We ran r2SCAN on Ru2Ga2Ge [P-3m1, no. 164] and found that its calculated band gap is 0.00 eV.
When MgZrNi2 [Fm-3m, no. 225] is calculated with r2SCAN, the lattice constant a is 6.208 Å, the density is 6.467 g/cm³ and the mean distance to the nearest neighbour is 2.688 Å.
When Mn3TeO6 [R-3, no. 148] is calculated with r2SCAN, the formation energy is -1.75 eV/atom.
When V4Si2CN [P-3m1, no. 164] is calculated with r2SCAN, the bulk modulus is 220 GPa.